Simulation summary

Calculations on La2Pd3Si2 in C2/m with DFT (r2SCAN) yield an average partial charge on lanthanum by Bader partitioning of 1.41 e, an average partial charge on palladium by Bader partitioning of -0.80 e and an average partial charge on silicon by Bader partitioning of -0.22 e.
Calculations on NdCs3As2O6 in P-3m1 with DFT (r2SCAN) yield an enthalpy of formation of -2.1 eV atom⁻¹.
Calculations on Ti5Hf in Immm with DFT (r2SCAN) yield a 11 component of the elastic stiffness tensor in Voigt notation of 177 GPa, a 12 component of the elastic stiffness tensor in Voigt notation of 54.2 GPa, a 13 component of the elastic stiffness tensor in Voigt notation of 62.1 GPa, a 22 component of the elastic stiffness tensor in Voigt notation of 248 GPa, a 23 component of the elastic stiffness tensor in Voigt notation of 54.4 GPa and a 33 component of the elastic stiffness tensor in Voigt notation of 177 GPa.
With r2SCAN+U+rVV10, we obtain for SnMnRb2Br6 in Fm-3m an electric field gradient Vzz at Rb of 0.00 ×10²¹ V/m², an electric field gradient Vzz at Mn of 0.00 ×10²¹ V/m², an electric field gradient Vzz at Sn of -0.23 ×10²¹ V/m², a Sn quadrupolar asymmetry parameter ηQ of 0.00, an electric field gradient Vzz at Br of 21.1 ×10²¹ V/m² and a Br quadrupolar asymmetry parameter ηQ of 0.00.
Calculations on RhMoNbTi in P4mm with DFT (r2SCAN) yield an incompressibility of 210 GPa.
With DFT (r2SCAN), we obtain for Pd5Sn3 in Cmmm a volume-normalised absorption cross-section of a small spherical particle in water over 400–700 nm of 22 μm²/μm³ and a volume-normalised absorption cross-section of a small spherical particle in water over 700–1350 nm of 5.7 μm²/μm³.
Calculations on SnIn15Mg4 in P4/mmm with DFT (r2SCAN) yield a volume per atom of 25 Å³ per atom.
Calculations on Ag6NiMg5 in Immm with DFT (r2SCAN) yield a CIELAB lightness L* of 87, an a* of 6, a b* value of -1 and a CIELAB chroma C* of 6.